DFT results

[transition-state theory on optB88-vdW//r2SCAN+rVV10] amorphous SiO2 with 4.1 OH per nm², reaction RuCpEt(CO)2 → Ru(C5H5)Et(CO)* + CO (RuCpEt(CO)2 = dicarbonyl(cyclopentadienyl)(ethyl)ruthenium) at a full inhibitor layer of (dimethylamino)trimethylsilane (bound by SiMe3(NMe2) + H* → SiC3H9* + C2H7N; 2.8 per nm²), 1.45 nm² cell, gas at 10 Pa (remark: not checked against measurements; from a constrained structure, not a true saddle; one patch of a glass that a learned potential made; the final products' energy is unknown; the slab has a lower form; with estimated vibrations): log10 of the site-normalised net rate (s⁻¹) at 150 °C, parallel reactions not considered = -47.5, log10 of the site-normalised net rate (s⁻¹) at 250 °C, parallel reactions not considered = -38.6, log10 of the site-normalised net rate (s⁻¹) at 350 °C, parallel reactions not considered = -32.5
[scalar-relativistic r2SCAN] isolated system of one neutral phosphorus atom and one neutral argon atom, lowest-energy spin-unrestricted solution found: spin-squared expectation value ⟨S²⟩ at 0.15 Å = 3.75, spin-squared expectation value ⟨S²⟩ at 0.2 Å = 0.75, spin-squared expectation value ⟨S²⟩ at 0.25 Å = 0.75, spin-squared expectation value ⟨S²⟩ at 0.3 Å = 0.75, spin-squared expectation value ⟨S²⟩ at 0.35 Å = 0.75, spin-squared expectation value ⟨S²⟩ at 0.4 Å = 0.75
[ωB97M-V//ωB97X-D3(BJ)] gaseous WF5(NH2), name: amidopentafluorotungsten: ΔE_relax (cation, neutral geometry → cation geometry) = -1.24 eV, E(anion, optimized) − E(anion, neutral geometry) = -0.48 eV
[DFT-r2SCAN] monoclinic ZrO2 [P21/c], Li on Zr's site, in its lowest form at each charge (remark: a doubtful state; not checked against measurements): Ω_rel at q = 0 = 3.9 Å3
[r2SCAN ΔSCF] low-density amorphous InGaZnO4 (5.53 g/cm³), hydroxyl's O at an O vacancy holding two H (charge +2) (remark: a learned potential made the glass; without the cell's charged background, about 0.2 eV higher per unit of positive charge; some sites include a lasting rearrangement of the glass): average O 1s chemical shift from the mean oxygen binding energy in the defect-free film (8 sites) = 1.76 eV, XPS binding-energy shift of O 1s from the oxygen average in the defect-free film (lowest value among 8 sites) = 1.07 eV, maximum ΔE_B(O 1s) over 8 sites, referenced to the mean for O in the defect-free film = 2.36 eV
[optB88-vdW//rev-vdW-DF2] Al(CH3)F* → Al(CH3)* + F* on Rh(111) (remark: the same calculation in rev-vdW-DF2 missed its lab check): transition-state energy relative to the adsorbed reactant = 1.43 eV
[r2SCAN+rVV10] MgO(100) (clean surface), etch step CH3F(g) → CH3 (on 1 O) + F (on 1 Mg) (CH3F breaking its C-F bond), 1.41 nm² surface cell: zero-point contribution to the activation barrier measured from the adsorbed reactant = -0.06 eV, zero-point correction to the barrier measured from the separated reactants = -0.03 eV, zero-point contribution to the adsorption energy of the reactant = 0.03 eV, ΔE_ZPE for forming the product from the separated reactants = 0.03 eV
[transition-state theory on optB88-vdW//r2SCAN+rVV10] bare W(110), reaction Mo(PhEt)2 → C16H19Mo* + H* (by C-H scission; Mo(PhEt)2 = bis(ethylbenzene)molybdenum) at a full inhibitor layer of acetylacetone (enol) (bound by Hacac → C5H7O2* + ½ H2; 2.7 per nm²), 1.48 nm² cell, gas at 10 Pa (remark: not checked against measurements; an unconfirmed saddle; assumes that the H is carried off; with estimated vibrations): log10 of the site-normalised net rate (s⁻¹) at 150 °C, parallel reactions not considered = -10.5, log10 of the site-normalised net rate (s⁻¹) at 250 °C, parallel reactions not considered = -9.1, log10 of the site-normalised net rate (s⁻¹) at 350 °C, parallel reactions not considered = -8.1
[transition-state theory on r2SCAN+rVV10] amorphous Si3N4 surface with 4.3 NH2 nm⁻² and 4.3 NH nm⁻², reaction C2F3O2* + H* → CHF3 + CO2* at a full inhibitor layer of CF3COOH (bound by CF3COOH + NH2* → C2O2F3* + NH3; 3.4 per nm²), 1.16 nm² supercell (remark: this method missed its lab check on layers' densities and losses; its edge-sharing tetrahedra may be unusually reactive; one patch of a glass that a learned potential made; the loss may only thin the layer; the slab has a lower form): log10 of the site-normalised net rate (s⁻¹) at 150 °C, parallel reactions not considered = -20.6, log10 of the site-normalised net rate (s⁻¹) at 250 °C, parallel reactions not considered = -14.0, log10 of the site-normalised net rate (s⁻¹) at 350 °C, parallel reactions not considered = -9.6, log10 of the site-normalised net rate (s⁻¹) at 450 °C, parallel reactions not considered = -6.4
[LAK on r2SCAN geometries] amorphous indium gallium zinc oxide with an atomic ratio of In:Ga:Zn = 1:3:2, In atom (bonded to 5 O; 3.80 Å from the defect) at an O vacancy holding one H (charge +1; as H on metal; the missing O was bonded to 2 In, 1 Ga and 1 Zn; nearest metals Ga at 1.7 Å, In at 2.1 Å, In at 2.6 Å, Zn at 2.6 Å and Ga at 3.7 Å) (remark: such values missed their lab check, which had only other elements; a learned potential made the glass; the sign means little, as η is near 1): C_Q(¹¹⁵In) = -256 MHz
[DFT-r2SCAN] hafnium zirconate (HfZrO4) [Pc, No. 7], vacancy–Al complex (V_O–Al_Zr), chemically ordered alloy, most stable configuration at every charge state (remark: not checked against measurements): Ω_rel at q = 0 = -7.6 Å3
[r2SCAN-D4//ωB97X-D3(BJ)] gas-phase HfCl4 + Al(C2H5)3 ligand-exchange product complex before dissociation into Hf(C2H5)Cl3 and Al(C2H5)2Cl, singlet spin state (remark: not checked against measurements): enthalpy relative to the separated reactants at 298 K = -84.5 kJ/mol